beta-Ga2O3 [C2/m], Ca_Ga-V_Ga, on the Ga site with 4 O neighbours at a mean 1.84 Å and the Ga site with 6 O neighbours at a mean 2.00 Å, net spin 1 μB at charge +1 and 2 μB at charge 0 | HSE06 hybrid DFT (remark: the same atoms are lower as another defect; the spin is unsure; may be a broken-symmetry spin state) | mass-weighted displacement ΔQ between the charge states (+1/0): 2.73 amu^½ Å | largest displacement of an atom between the charge states (+1/0): 0.28 Å
quartz-type GeO2, F_O-V_O, charge 0, spin 1/2, about C1 symmetry, nucleus: F with 1 Ge at 1.73 Å, part of the defect, 3.17 Å from the atom with the most spin | DD-PBE0 on HSE06 geometries (remark: this charge is never the stable one) | isotropic ¹⁹F hyperfine coupling a: 20.7 MHz | axial ¹⁹F hyperfine coupling b (A∥ = a + 2b): 4.58 MHz | net spin on the atom (in its Voronoi cell): 0.008 electrons